HSE06+D3 predicts that rhombohedral ScTe₇S₁₆ in R3̄m, rhombohedral has a volume of 22.9 Å³ per atom.

r2SCAN+rVV10 predicts that rhombohedral lead tin selenide PbSnSe₂ in R3̄m, rhombohedral has a volume of 27.9 Å³ per atom.